Computed values

AgCo2 (P4/mmm, #123) was studied in WC, where its magnetic moment equals 1.2 μB/atom.